Crystal	Space group	System	Theory	Remark	Result
Si2CGe	R3m	neutral V_C, supercell of 28 atoms	DFT-LDA	doubtful	density of states within about 0.4 eV of the Fermi level 0.197 states/eV per atom
Co2Ni3Cu	Cm	-	rSCAN	-	density of states within about 0.4 eV of the Fermi level 0.942 states/eV per atom; spin polarisation near the Fermi level -69.03 %; largest spin moment on one atom 1.968 μB
GaAlNAs	P3m1	-	GGA-PBEsol	-	density of states within about 0.4 eV of the Fermi level 0.093 states/eV per atom
TaWS2Se2	P3m1	Nb substituting for Ta, 1 in 4	GGA-PBEsol	-	density of states within about 0.4 eV of the Fermi level 0.357 states/eV per atom
TaNbCo6	P-6m2	neutral O interstitial, 24-atom cell	optB88-vdW+U	-	density of states within about 0.4 eV of the Fermi level 0.774 states/eV per atom
half-Heusler MgAuSn	F-43m	-	r2SCAN+rVV10	-	density of states within about 0.4 eV of the Fermi level 0.310 states/eV per atom
Hf5CN4	I4/m	neutral H_i, supercell of 30 atoms	GGA-PBE	-	density of states within about 0.4 eV of the Fermi level 0.271 states/eV per atom
Nb2WMoS8	P-6m2	Sb substituting for S (site 1 of 4), 1 in 24	GFN1-xTB (tight binding)	doubtful: it relaxed to a cell whose proportions differ from the given one's by over 8%	density of states within about 0.4 eV of the Fermi level 0.592 states/eV per atom